Crystal  Space group  Theory  Bulk modulus B [GPa]
hexagonal Zr4InPN2  P-6m2  DFT-r2SCAN  159
tetragonal BaAg2Zn4  I4/mmm  DFT-r2SCAN  63
VO(SeO3)·H2O  P-1  r²SCAN+U+rVV10  49
RhPdAuSn  Pmmm  DFT-r2SCAN  173